Ru [P63/mmc], ordered alloy with Co on 1 of 16 Ru sites, neutral Ru15Co cell of symmetry P-6m2, in tension along [0001], other stresses relaxed; r2SCAN; distance between the Ru-Ru neighbours that the load stretches most (at 9.3% tensile strain) 2.855 Å; distance between the Ru-Ru neighbours that the load stretches most (at 10% tensile strain) 2.893 Å; distance between the Ru-Ru neighbours that the load stretches most (at 12.5% tensile strain) 3.027 Å